When a surface Cu atom (bonded to 9 Cu, and to C of the adsorbate; 0.1 Å above the adsorbate-free surface's top heavy atom; one of 2 alike) beside intact adsorbed CF2 on pristine copper (111) substrate (at a coverage of 1.14/nm²) is calculated with RPBE ΔSCF on r²SCAN+rVV10 geometries (remark: its lab check passed, but had no case like this), the Cu 2p3/2 core-level binding energy (CLBE, Fermi-level reference, aligned to one measured peak) is 932.97 eV and the copper 2p3/2 core-electron binding energy shift (ΔCEBE) from the same level in the substrate is 0.16 eV.